Q: What does HSE give for ordered HgSe0.5Te0.5(100) (Pmn21) (t_film = 4.5 Å)?
A: The ionisation energy is 5.65 eV.